Calculated properties

Ni<sub>3</sub>CuAl<sub>3</sub> (space group R3m), (11-20) face, film 5.3 angstroms in thickness by DFT-PBEsol -> mean nearest-neighbor separation 2.383 Å, film thickness measured between the outermost atomic centers 4.451 Å, shortest interatomic distance d<sub>min</sub> 2.306 Å
Y<sub>2</sub>PdGe (space group Amm2), (010) face, film 5.8 angstroms in thickness by DFT (r2SCAN) -> mean nearest-neighbor separation 2.773 Å, film thickness measured between the outermost atomic centers 4.132 Å, shortest interatomic distance d<sub>min</sub> 2.533 Å
ZrCoBC (space group P4/nmm), (100) face, film 6.7 angstroms in thickness by DFT (r2SCAN) -> mean nearest-neighbor separation 1.824 Å, film thickness measured between the outermost atomic centers 5.152 Å, shortest interatomic distance d<sub>min</sub> 1.504 Å
Ti<sub>5</sub>Te<sub>4</sub> (space group I4/m), (101) face, film 13.8 angstroms in thickness by DFT (r2SCAN) -> mean nearest-neighbor separation 2.723 Å, film thickness measured between the outermost atomic centers 12.71 Å, shortest interatomic distance d<sub>min</sub> 2.623 Å
Sc<sub>2</sub>ZrN<sub>3</sub> (space group P-3m1), (10-10) face, film 13.8 angstroms in thickness by DFT (r2SCAN) -> mean nearest-neighbor separation 2.160 Å, film thickness measured between the outermost atomic centers 12.51 Å, shortest interatomic distance d<sub>min</sub> 2.006 Å
Nb<sub>2</sub>RhAu<sub>2</sub> (space group Immm), (110) face, film 9.3 angstroms in thickness by DFT (r2SCAN) -> mean nearest-neighbor separation 2.710 Å, film thickness measured between the outermost atomic centers 7.320 Å, shortest interatomic distance d<sub>min</sub> 2.553 Å
Na<sub>2</sub>TiNi<sub>2</sub>S<sub>4</sub> (space group C2/m), (010) face, film 3.5 angstroms in thickness by DFT-PBEsol -> mean nearest-neighbor separation 2.274 Å, film thickness measured between the outermost atomic centers 4.239 Å, shortest interatomic distance d<sub>min</sub> 2.121 Å
Y<sub>4</sub>CuZn<sub>2</sub>Ga (space group R-3m), (11-20) face, film 4.9 angstroms in thickness by DFT (r2SCAN) -> mean nearest-neighbor separation 2.887 Å, film thickness measured between the outermost atomic centers 2.732 Å, shortest interatomic distance d<sub>min</sub> 2.750 Å
Sr<sub>4</sub>RhAg, (010) surface slab, roughly 14 angstroms thick, using the ordered phase's crystallographic axes, outermost strontium atoms replaced by calcium by DFT-PBEsol -> mean nearest-neighbor separation 3.044 Å, thickness excluding van der Waals radii 11.60 Å, nearest-neighbour distance from a substitution site to the rest of the slab 2.870 Å
FrYO<sub>2</sub> (space group P6<sub>3</sub>/mmc), (11-20) face, film 8.9 angstroms in thickness by DFT (r2SCAN) -> mean nearest-neighbor separation 2.403 Å, film thickness measured between the outermost atomic centers 8.939 Å, shortest interatomic distance d<sub>min</sub> 2.126 Å
Hf<sub>2</sub>MnRh (space group Fm-3m), (110) face, film 9.0 angstroms in thickness by DFT-PBEsol -> mean nearest-neighbor separation 2.693 Å, film thickness measured between the outermost atomic centers 6.812 Å, shortest interatomic distance d<sub>min</sub> 2.636 Å
TaNb<sub>2</sub>Mo<sub>3</sub> (space group Amm2), (010) face, film 9.6 angstroms in thickness by DFT (r2SCAN) -> mean nearest-neighbor separation 2.603 Å, film thickness measured between the outermost atomic centers 8.072 Å, shortest interatomic distance d<sub>min</sub> 2.406 Å